Computed values

According to r2SCAN-D4/SMD//B3LYP-D4, aqueous Si–N cleavage of the Si(NH₂)₃-NHSi(OH)₃ cluster model of SiN_x with water as the reactant and H₃PO₄ as the promoter (3 further explicit waters, etchant at 1 mol/L, an alternative to the lowest path found, associative path) (remark: this method missed its lab check; ωB97M-V's Si-N barriers are far below those from measured etch rates) has a Gibbs energy of activation at 25 °C taken as the largest increase from the reactants or any preceding minimum of 88.8 kJ mol⁻¹.
According to ωB97M-V/C-PCM//B3LYP-D4, Si–Cl bond cleavage by F⁻ in Si(SiH₃)₃–Cl (a cluster model of halogen-etched silicon) in aqueous solution (2 further explicit waters, etchant at 1 mol/L, associative path) (remark: this method missed its lab check; rough, as its top isn't a saddle) has a Gibbs energy of activation at 25 °C taken as the largest increase from the reactants or any preceding minimum of 28.5 kJ mol⁻¹ and a log10(k_Eyring/s⁻¹) per bond at 25 °C with 1 mol/L etchant of 7.8.
According to ωB97M-V/SMD//B3LYP-D4, the attack of two HF on the Si-C bond of Si(OH)F₂-CH₂SiH₃ (cluster model for SiC or SiCO) in water (3 further explicit waters, etchant at 1 mol/L, its parts already together, associative path) (remark: this method missed its lab check; B3LYP-D4 and ωB97M-V disagree, so the saddle may be misplaced) has a Gibbs energy of activation at 25 °C taken as the largest increase from the reactants or any preceding minimum of 132.7 kJ mol⁻¹ and a log10 of the pseudo-first-order Eyring rate constant per bond in s⁻¹ at 25 °C and 1 mol/L preassociated etchant of -10.5.
At the r2SCAN-D4/SMD//B3LYP-D4 level, H₃O⁺-mediated Zr–O bond hydrolysis in Zr(OH)F₂–OZr(OH)₃ (ZrO₂ cluster model) in aqueous solution (3 further explicit waters, etchant at 1 mol/L, hydrolysis) (remark: this method missed its lab check; the metal has fewer neighbors than in many solids, so may react far more easily than its film; the metal may hold too few waters; ωB97M-V's barriers on metals are below measured ones; forms with a further bridge, which can be much lower, were left out) shows a Gibbs energy of activation at 25 °C taken as the largest increase from the reactants or any preceding minimum of 54.4 kJ mol⁻¹ and a log10(k_Eyring/s⁻¹) per bond at 25 °C with 1 mol/L etchant of 3.3.
At the ωB97M-V/C-PCM//B3LYP-D4 level, the Si–N bond-breaking reaction of Si(NH₂)(OH)₂-NHSiH₃ (a cluster representing silicon nitride) with HF and H₃PO₄ in water (3 further explicit waters, etchant at 1 mol/L, its parts already together, an alternative to the lowest path found, associative path) (remark: this method missed its lab check; rough, as a constrained structure stands in for a saddle; ωB97M-V's Si-N barriers are far below those from measured etch rates) shows a Gibbs energy of activation at 25 °C taken as the largest increase from the reactants or any preceding minimum of 33.7 kJ mol⁻¹.
At the r2SCAN-D4/SMD//B3LYP-D4 level, the aqueous cleavage of the Nb-O bond of NbO(OH)2-ONbO(OH)2 (a cluster model of Nb2O5) by water (3 further explicit waters, in pure water, hydrolysis) (remark: this method missed its lab check; the metal has fewer neighbors than in many solids, so may react far more easily than its film; the metal may hold too few waters; ωB97M-V's barriers on metals are below measured ones; forms with a further bridge, which can be much lower, were left out) shows a Gibbs energy of activation at 25 °C taken as the largest increase from the reactants or any preceding minimum of 37.4 kJ mol⁻¹ and a log10 of the per-bond transition state theory rate in s⁻¹ at 25 °C in pure H2O of 6.2.
At the ωB97M-V/C-PCM//B3LYP-D4 level, the aqueous oxidation of the Ge-Si bond of GeH(SiH3)(OH)-SiH3 (a cluster model of SiGe) by H2O2 with HF (3 further explicit waters, etchant at 1 mol/L, its parts already together, multistep oxidation) (remark: this method missed its lab check; ωB97M-V's barriers for Ge and SiGe are far above those from measured etch rates) shows a Gibbs energy of activation at 25 °C taken as the largest increase from the reactants or any preceding minimum of 71.3 kJ mol⁻¹ and a log10 of the pseudo-first-order Eyring rate constant per bond in s⁻¹ at 25 °C and 1 mol/L preassociated etchant of 0.3.
According to LC-ωPBE-D3(BJ)/SMD//B3LYP-D4, silicon–oxygen bond rupture by HF together with a second HF in water for the Si(OSiH₃)(CH₃)₂–OSiH₃ cluster representing a low-k organosilicate (3 further explicit waters, etchant at 1 mol/L, its parts already together, an alternative to the lowest path found, associative path) (remark: this method missed its lab check) has a Gibbs energy of activation at 25 °C taken as the largest increase from the reactants or any preceding minimum of 82.7 kJ mol⁻¹.
At the PBE0-D3(BJ)/SMD//B3LYP-D4 level, Si-Si bond cleavage in SiF₃-SiH₂SiH₃ (a cluster model of silicon) by F⁻ in aqueous solution (3 further explicit waters, etchant at 1 mol/L, associative path) (remark: this method missed its lab check) shows a Gibbs energy of activation at 25 °C taken as the largest increase from the reactants or any preceding minimum of 71.2 kJ mol⁻¹ and a log10(k_Eyring/s⁻¹) per bond at 25 °C with 1 mol/L etchant of 0.3.
At the r2SCAN-D4/SMD//B3LYP-D4 level, the aqueous reaction of HF with the In-silicate model cluster [In(OH)₃-OSi(OH)₃]⁻ to break the In-O bond (3 further explicit waters, etchant at 1 mol/L, a path on which the metal first binds the new group) (remark: this method missed its lab check; the metal has fewer neighbors than in many solids, so may react far more easily than its film; the metal may hold too few waters; ωB97M-V's barriers on metals are below measured ones; forms with a further bridge, which can be much lower, were left out) shows a Gibbs energy of activation at 25 °C taken as the largest increase from the reactants or any preceding minimum of 21.8 kJ mol⁻¹ and a log10(k_Eyring/s⁻¹) per bond at 25 °C with 1 mol/L etchant of 9.0.
At the LC-ωPBE-D3(BJ)/SMD//B3LYP-D4 level, scission of the Ge-H bond of GeH₃-H by HF with H₃O⁺ in water (3 further explicit waters, etchant at 1 mol/L, its parts already together, direct path with no adduct) (remark: this method missed its lab check; ωB97M-V's barriers for Ge and SiGe are far above those from measured etch rates) shows a Gibbs energy of activation at 25 °C taken as the largest increase from the reactants or any preceding minimum of 137.6 kJ mol⁻¹ and a log10 of the pseudo-first-order Eyring rate constant per bond in s⁻¹ at 25 °C and 1 mol/L preassociated etchant of -11.3.
At the ωB97M-V/SMD//B3LYP-D4 level, Si-N bond breaking by H2O (aqueous, Si3N4 cluster model SiF₃-N(SiH₃)₂) (no further explicit waters, etchant at 1 mol/L, an alternative to the lowest path found, associative path) (remark: this method missed its lab check; ωB97M-V's Si-N barriers are far below those from measured etch rates) shows a Gibbs energy of activation at 25 °C taken as the largest increase from the reactants or any preceding minimum of 114.4 kJ mol⁻¹.
At the LC-ωPBE-D3(BJ)/SMD//B3LYP-D4 level, the Si-H bond of Si(OSiH₃)(SiH₃)₂-H, a model cluster for native silicon oxide, oxidized by aqueous H₂O₂ with added NH₃ (3 further explicit waters, etchant at 1 mol/L, its parts already together, multistep oxidation) (remark: this method missed its lab check) shows a Gibbs energy of activation at 25 °C taken as the largest increase from the reactants or any preceding minimum of 102.2 kJ mol⁻¹ and a log10 of the pseudo-first-order Eyring rate constant per bond in s⁻¹ at 25 °C and 1 mol/L preassociated etchant of -5.1.
According to ωB97M-V/SMD//B3LYP-D4, the aqueous cleavage of the Si-N bond of Si(NH2)3-NH2 (a cluster model of silicon nitride) by HF (no further explicit waters, etchant at 1 mol/L, an alternative to the lowest path found, associative path) (remark: this method missed its lab check; ωB97M-V's Si-N barriers are far below those from measured etch rates) has a Gibbs energy of activation at 25 °C taken as the largest increase from the reactants or any preceding minimum of 32.4 kJ mol⁻¹.
At the ωB97M-V/SMD//B3LYP-D4 level, the aqueous oxidation of the Ge-H bond of Ge(GeH3)(SiH3)2-H (a cluster model of SiGe) by H2O2 (3 further explicit waters, etchant at 1 mol/L, one-step oxidation) (remark: this method missed its lab check; B3LYP-D4 and ωB97M-V disagree, so the saddle may be misplaced; probably too high, as this functional overestimates saddles with a long O-O bond; ωB97M-V's barriers for Ge and SiGe are far above those from measured etch rates) shows a Gibbs energy of activation at 25 °C taken as the largest increase from the reactants or any preceding minimum of 159.6 kJ mol⁻¹, a log10(k_Eyring/s⁻¹) per bond at 25 °C with 1 mol/L etchant of -15.2 and a log10 of the dilute-limit bimolecular TST rate constant per bond in M⁻¹ s⁻¹ at 25 °C of -15.2.
At the r2SCAN-D4/SMD//B3LYP-D4 level, neutral aqueous hydrolysis of Si(OH)F₂–OSiH₃ (a cluster mimicking SiO₂) at the Si–O bond (no further explicit waters, etchant at 1 mol/L, associative path) (remark: this method missed its lab check) shows a Gibbs energy of activation at 25 °C taken as the largest increase from the reactants or any preceding minimum of 112.5 kJ mol⁻¹ and a log10 of the per-bond transition state theory rate in s⁻¹ at 25 °C in pure H2O of -6.9.
At the PBE0-D3(BJ)/SMD//B3LYP-D4 level, the aqueous cleavage of the Si-N bond of SiF3-NHSi(NH2)3 (a cluster model of silicon nitride) by H3PO4 (3 further explicit waters, etchant at 1 mol/L, a second alternative to the lowest path found, associative path) (remark: this method missed its lab check; ωB97M-V's Si-N barriers are far below those from measured etch rates) shows a Gibbs energy of activation at 25 °C taken as the largest increase from the reactants or any preceding minimum of 44.7 kJ mol⁻¹.
According to PBE0-D3(BJ)/SMD//B3LYP-D4, the aqueous cleavage of the Si-O bond of Si(OH)3-OAs(OH)2 (a cluster model of arsenic-doped oxide) by F⁻ with NH4⁺ (3 further explicit waters, etchant at 1 mol/L, its parts already together, associative path) (remark: this method missed its lab check) has a Gibbs energy of activation at 25 °C taken as the largest increase from the reactants or any preceding minimum of 46.1 kJ mol⁻¹ and a log10 of the pseudo-first-order Eyring rate constant per bond in s⁻¹ at 25 °C and 1 mol/L preassociated etchant of 4.7.
At the ωB97M-V/C-PCM//B3LYP-D4 level, the aqueous etch step in which water breaks the Ge-O bond of Ge(OH)₃-OSiH₃ (cluster model for SiGe oxide) (no further explicit waters, etchant at 1 mol/L, an alternative to the lowest path found, associative path) (remark: this method missed its lab check) shows a Gibbs energy of activation at 25 °C taken as the largest increase from the reactants or any preceding minimum of 104.0 kJ mol⁻¹.
At the LC-ωPBE-D3(BJ)/SMD//B3LYP-D4 level, the aqueous cleavage of the Si-O bond of Si(OH)F2-OSi(OH)3 (a cluster model of SiO2) by two HF (3 further explicit waters, etchant at 1 mol/L, its parts already together, associative path) (remark: this method missed its lab check) shows a Gibbs energy of activation at 25 °C taken as the largest increase from the reactants or any preceding minimum of 37.8 kJ mol⁻¹ and a log10 of the pseudo-first-order Eyring rate constant per bond in s⁻¹ at 25 °C and 1 mol/L preassociated etchant of 6.2.
According to PBE0-D3(BJ)/SMD//B3LYP-D4, the cleavage of the Si–O bond in the Ti silicate model cluster SiF₃-OTi(OH)₃ by aqueous H₃PO₄ (3 further explicit waters, etchant at 1 mol/L, associative path) (remark: this method missed its lab check; the vibrations don't confirm a saddle; the metal has fewer neighbors than in many solids, so may react far more easily than its film; the metal may hold too few waters; forms with a further bridge, which can be much lower, were left out) has a Gibbs energy of activation at 25 °C taken as the largest increase from the reactants or any preceding minimum of 50.8 kJ mol⁻¹ and a log10(k_Eyring/s⁻¹) per bond at 25 °C with 1 mol/L etchant of 3.9.
According to r2SCAN-D4/SMD//B3LYP-D4, Zr-O bond scission in Zr(OSiH₃)₂(OH)-OSiH₃ (Zr silicate cluster model) by H₂O₂ in water without O-O bond cleavage (3 further explicit waters, etchant at 1 mol/L, a path on which the metal first binds the new group) (remark: this method missed its lab check; the metal has fewer neighbors than in many solids, so may react far more easily than its film; the metal may hold too few waters; ωB97M-V's barriers on metals are below measured ones; forms with a further bridge, which can be much lower, were left out) has a Gibbs energy of activation at 25 °C taken as the largest increase from the reactants or any preceding minimum of 27.8 kJ mol⁻¹ and a log10(k_Eyring/s⁻¹) per bond at 25 °C with 1 mol/L etchant of 7.9.
At the PBE0-D3(BJ)/SMD//B3LYP-D4 level, aqueous Ge-Si scission with NH₂O⁻ as the etching species (Ge(SiH₃)₃-SiH₃ cluster for SiGe) (3 further explicit waters, etchant at 1 mol/L, an alternative to the lowest path found, direct path with no adduct) (remark: this method missed its lab check; ωB97M-V's barriers for Ge and SiGe are far above those from measured etch rates) shows a Gibbs energy of activation at 25 °C taken as the largest increase from the reactants or any preceding minimum of 156.1 kJ mol⁻¹.
According to ωB97M-V/C-PCM//B3LYP-D4, Ga–As bond cleavage in Ga(OH)₂(H₂O)-AsH₂ (a cluster model of GaAs) by HF in aqueous solution (no further explicit waters, etchant at 1 mol/L, a path on which the metal first binds the new group) (remark: this method missed its lab check; the metal has fewer neighbors than in many solids, so may react far more easily than its film; the metal may hold too few waters; ωB97M-V's barriers on metals are below measured ones) has a Gibbs energy of activation at 25 °C taken as the largest increase from the reactants or any preceding minimum of 100.6 kJ mol⁻¹ and a log10(k_Eyring/s⁻¹) per bond at 25 °C with 1 mol/L etchant of -4.8.
At the ωB97M-V/SMD//B3LYP-D4 level, the aqueous cleavage of the Si-O bond of Si(OH)2-O in the ring Si(OH)2O(SiH2O)4 (a cluster model of SiO2) by two HF (3 further explicit waters, etchant at 1 mol/L, its parts already together, associative path) (remark: this method missed its lab check) shows a Gibbs energy of activation at 25 °C taken as the largest increase from the reactants or any preceding minimum of 50.5 kJ mol⁻¹ and a log10 of the pseudo-first-order Eyring rate constant per bond in s⁻¹ at 25 °C and 1 mol/L preassociated etchant of 4.0.
According to LC-ωPBE-D3(BJ)/SMD//B3LYP-D4, the Si-O bond-breaking step in wet etching of Ga silicate by aqueous OH⁻ (cluster model SiF₃-OGa(OH)₂(H₂O)) (3 further explicit waters, etchant at 1 mol/L, associative path) (remark: this method missed its lab check; the vibrations don't confirm a saddle; the metal has fewer neighbors than in many solids, so may react far more easily than its film; the metal may hold too few waters; forms with a further bridge, which can be much lower, were left out) has a Gibbs energy of activation at 25 °C taken as the largest increase from the reactants or any preceding minimum of 36.0 kJ mol⁻¹ and a log10(k_Eyring/s⁻¹) per bond at 25 °C with 1 mol/L etchant of 6.5.
At the ωB97M-V/C-PCM//B3LYP-D4 level, the aqueous cleavage of the Si-N bond of Si(SiH3)(NH2)2-NHSiH3 (a cluster model of silicon-rich nitride) by HF with H3O⁺ (3 further explicit waters, etchant at 1 mol/L, its parts already together, an alternative to the lowest path found, associative path) (remark: this method missed its lab check; rough, as a constrained structure stands in for a saddle; ωB97M-V's Si-N barriers are far below those from measured etch rates) shows a Gibbs energy of activation at 25 °C taken as the largest increase from the reactants or any preceding minimum of 52.3 kJ mol⁻¹.
At the r2SCAN-D4/SMD//B3LYP-D4 level, Ga–N bond cleavage in Ga(NH₂)₂(NH₃)-NHGa(NH₂)₂(NH₃) (a cluster model of GaN) by H₃PO₄ in aqueous solution (3 further explicit waters, etchant at 1 mol/L, a path on which the metal first binds the new group) (remark: this method missed its lab check; the metal has fewer neighbors than in many solids, so may react far more easily than its film; the metal may hold too few waters; ωB97M-V's barriers on metals are below measured ones; forms with a further bridge, which can be much lower, were left out) shows a Gibbs energy of activation at 25 °C taken as the largest increase from the reactants or any preceding minimum of 42.3 kJ mol⁻¹ and a log10(k_Eyring/s⁻¹) per bond at 25 °C with 1 mol/L etchant of 5.4.
According to LC-ωPBE-D3(BJ)/SMD//B3LYP-D4, the splitting in aqueous solution, by the F⁻ anion with the NH₄⁺ cation, of the Si–N bond in the Si(NH₂)(OH)₂-NHSiH₃ cluster used to model silicon nitride (3 further explicit waters, etchant at 1 mol/L, its parts already together, an alternative to the lowest path found, associative path) (remark: this method missed its lab check; ωB97M-V's Si-N barriers are far below those from measured etch rates) has a Gibbs energy of activation at 25 °C taken as the largest increase from the reactants or any preceding minimum of 69.0 kJ mol⁻¹.
At the ωB97M-V/SMD//B3LYP-D4 level, silicon–carbon bond rupture by HF together with a second HF in water for the Si(OH)F₂–CH₃ cluster representing a low-k organosilicate (3 further explicit waters, etchant at 1 mol/L, its parts already together, an alternative to the lowest path found, associative path) (remark: this method missed its lab check) shows a Gibbs energy of activation at 25 °C taken as the largest increase from the reactants or any preceding minimum of 148.1 kJ mol⁻¹.
At the r2SCAN-D4/SMD//B3LYP-D4 level, Ge–O bond cleavage in Ge(SiH₃)₃-OH (a cluster model of SiGe) by H₃PO₄ in aqueous solution (3 further explicit waters, etchant at 1 mol/L, direct path with no adduct) (remark: this method missed its lab check) shows a Gibbs energy of activation at 25 °C taken as the largest increase from the reactants or any preceding minimum of 46.8 kJ mol⁻¹ and a log10(k_Eyring/s⁻¹) per bond at 25 °C with 1 mol/L etchant of 4.6.
According to ωB97M-V/C-PCM//B3LYP-D4, the aqueous-phase reaction of NH₂O⁻ with the hydrogen-terminated Si10 cage that cleaves the Si(OH)F-Si bond at an edge site representing the (100) surface (3 further explicit waters, etchant at 1 mol/L, associative path) (remark: this method missed its lab check) has a Gibbs energy of activation at 25 °C taken as the largest increase from the reactants or any preceding minimum of 27.9 kJ mol⁻¹ and a log10(k_Eyring/s⁻¹) per bond at 25 °C with 1 mol/L etchant of 7.9.